Calculated properties

AlN, platinum dopant on an aluminum site (PtAl), charge -2, spin 1/2, about C1 symmetry, nucleus: N with 4 Al at 1.88 to 1.91 Å, 3.21 Å from the atom with the most spin by DD-PBE0 on HSE06 geometries (remark: the sign means little, as η is near 1) → ¹⁴N NQCC 0.15 MHz